Computed values

| Compound | System | Functional | Remark | Result |
|---|---|---|---|---|
| hydroxylated monoclinic HfO2(-111), with 2.3 terminal OH and 2.3 bridging OH per nm² | reaction Ru(tmm)(CO)3 → RuC7H6O3* (in which the surface's O-H bond parts; Ru(tmm)(CO)3 = tricarbonyl(trimethylenemethane)ruthenium) at a full inhibitor layer of (dimethylamino)trimethylsilane (bound by SiMe3(NMe2) + H* → SiC3H9* + C2H7N; 3.1 per nm²), less one molecule per cell,, 1.31 nm² cell, gas at 10 Pa | transition-state theory on optB88-vdW//r2SCAN+rVV10 | not checked against measurements; the product can fall back, so it assumes a further step that takes 1 s; the reference layer relaxed to a lower form; with estimated vibrations | lg(r_net / s⁻¹) per site, competing pathways excluded, T = 150 °C -11.7; lg(r_net / s⁻¹) per site, competing pathways excluded, T = 250 °C -12.4; lg(r_net / s⁻¹) per site, competing pathways excluded, T = 350 °C -12.8 |
| uncovered cubic TaN(100) in a distorted form | reaction C4H10O3P* + H2O → BuPO3H2 + OH* at a full inhibitor layer of butylphosphonic acid (bound by BuPO3H2 → PC4H10O3* + ½ H2; 5.2 per nm²), 1.54 nm² supercell, gas pressure 10 Pa | transition-state theory on optB88-vdW//r2SCAN+rVV10 | r2SCAN+rVV10 missed its lab check on layers' densities and losses; a structure isn't fully relaxed; its electronic state is in doubt; other bonds change too; the ideal slab's distortion is peculiar to this cell; the reference surface relaxed to a lower form | lg(r_net / s⁻¹) per site, competing pathways excluded, T = 150 °C -22.5; lg(r_net / s⁻¹) per site, competing pathways excluded, T = 250 °C -16.3; lg(r_net / s⁻¹) per site, competing pathways excluded, T = 350 °C -12.1; lg(r_net / s⁻¹) per site, competing pathways excluded, T = 450 °C -9.1 |
| clean Mo(110) surface | reaction [C8H18O3P]* + MoO2Cl2 → Cl* + [C8H18O3P]MoO2Cl* at a full inhibitor layer of octylphosphonic acid (bound by OctPO3H2 → PC8H18O3* + ½ H2; 5.9 per nm²), 1.54 nm² supercell, gas pressure 10 Pa | transition-state theory on rev-vdW-DF2//r2SCAN+rVV10 | not checked against measurements; a structure isn't fully relaxed; from a constrained structure, not a true saddle; its electronic state is in doubt; the final products' energy is unknown; with estimated vibrations | lg(r_net / s⁻¹) per site, competing pathways excluded, T = 250 °C -44.1; lg(r_net / s⁻¹) per site, competing pathways excluded, T = 400 °C -34.6; lg(r_net / s⁻¹) per site, competing pathways excluded, T = 550 °C -28.4 |
| bare Ru(0001) | reaction [C7H5O2]* + Ru(tmm)(CO)3 → [C7H5O2]Ru(tmm)(CO)2* + CO (Ru(tmm)(CO)3 = tricarbonyl(trimethylenemethane)ruthenium) at a full inhibitor layer of benzoic acid (bound by PhCOOH → C7H5O2* + ½ H2; 1.9 per nm²), 1.57 nm² cell, gas at 10 Pa | transition-state theory on optB88-vdW//r2SCAN+rVV10 | not checked against measurements; an unconfirmed saddle; with estimated vibrations | lg(r_net / s⁻¹) per site, competing pathways excluded, T = 150 °C -13.3; lg(r_net / s⁻¹) per site, competing pathways excluded, T = 250 °C -11.0; lg(r_net / s⁻¹) per site, competing pathways excluded, T = 350 °C -9.4 |
| a-Si3N4 surface bearing 4.3 NH2 groups and 4.3 NH groups per nm² | reaction [C8H18O3P]* + Mo(CO)6 → [C8H18O3P]Mo(CO)5* + CO at a full inhibitor layer of octylphosphonic acid (bound by OctPO3H2 + NH2* → PC8H18O3* + NH3; 4.3 per nm²), 1.16 nm² supercell, gas pressure 10 Pa | transition-state theory on r2SCAN+rVV10 | not checked against measurements; from a constrained structure, not a true saddle; its edge-sharing tetrahedra may be unusually reactive; one patch of a glass that a learned potential made; the final products' energy is unknown; the slab has a lower form; with estimated vibrations | lg(r_net / s⁻¹) per site, competing pathways excluded, T = 150 °C -47.8; lg(r_net / s⁻¹) per site, competing pathways excluded, T = 250 °C -38.8; lg(r_net / s⁻¹) per site, competing pathways excluded, T = 350 °C -32.6 |
| Cu2O(100) with 5.6 bridging OH per nm² (a model of copper's native oxide) | reaction O-[C6H11]* + Ru(EtCp)2 → O-Ru(EtCp)* + [C6H11]EtCp (Ru(EtCp)2 = bis(ethylcyclopentadienyl)ruthenium) at a full inhibitor layer of 3-hexyne (bound by hexyne + H* → C6H11*; 2.8 per nm²), less one molecule per cell,, 1.43 nm² cell, gas at 10 Pa | transition-state theory on optB88-vdW//r2SCAN+rVV10 | not checked against measurements; from a constrained structure, not a true saddle; with estimated vibrations | lg(r_net / s⁻¹) per site, competing pathways excluded, T = 150 °C -32.7; lg(r_net / s⁻¹) per site, competing pathways excluded, T = 250 °C -26.2; lg(r_net / s⁻¹) per site, competing pathways excluded, T = 350 °C -22.1 |
| Si0.5Ge0.5(100)-(2×1):H (1 H per dimer atom) | reaction Ge-H* + RuCp2 → Ge-Ru(C5H5)* + CpH (RuCp2 = bis(cyclopentadienyl)ruthenium), 1.22 nm² supercell, gas pressure 10 Pa | transition-state theory on r2SCAN+rVV10 | this method missed its lab check on sticking probabilities; one random arrangement of the alloy; with estimated vibrations | lg(r_net / s⁻¹) per site, competing pathways excluded, T = 150 °C -20.0; lg(r_net / s⁻¹) per site, competing pathways excluded, T = 250 °C -15.3; lg(r_net / s⁻¹) per site, competing pathways excluded, T = 350 °C -12.1; lg(r_net / s⁻¹) per site, competing pathways excluded, T = 450 °C -9.8 |
| bare TiN(100) surface | reaction [C3H5O]* + Ru(EtCp)2 → EtCp* + [C3H5O]Ru(EtCp)* (Ru(EtCp)2 = bis(ethylcyclopentadienyl)ruthenium) at a full inhibitor layer of acetone (bound by acetone → C3H5O* + ½ H2; 3.4 per nm²), 1.78 nm² supercell, gas pressure 10 Pa | transition-state theory on rev-vdW-DF2//r2SCAN+rVV10 | not checked against measurements; from a constrained structure, not a true saddle; the final products' energy is unknown; with estimated vibrations | lg(r_net / s⁻¹) per site, competing pathways excluded, T = 150 °C -52.3; lg(r_net / s⁻¹) per site, competing pathways excluded, T = 250 °C -42.5; lg(r_net / s⁻¹) per site, competing pathways excluded, T = 350 °C -35.8 |